Computed values

formula & system & functional & remark & result \\
\hline
4H-SiC & complex formed by a C-on-Si antisite defect and interstitial C, 4H polytype, charge -1, spin 1/2, on the quasi-cubic site of Si, about Cs symmetry, nucleus: C with 1 C at 1.51 Å and 3 Si at 1.83 to 1.94 Å, 1.51 Å from the atom with the most spin & r²SCAN on HSE06 geometries & in a test radical the isotropic part was over 25% off the all-electron value & A_iso(¹³C) -21.3 MHz; dipolar part of the ¹³C hyperfine interaction, (A∥ − A_iso)/2 2.50 MHz \\
cubic diamond (C) & substitutional Cr, charge 0, spin 1, about Td symmetry, nucleus: C with 4 C at 1.50 to 1.56 Å, 2.57 Å from the atom with the most spin, mean of 12 alike & DD-PBE0 on HSE06 geometries & - & A_iso(¹³C) 13.6 MHz; dipolar part of the ¹³C hyperfine interaction, (A∥ − A_iso)/2 1.61 MHz; Voronoi spin population of the atom 0.016 electrons \\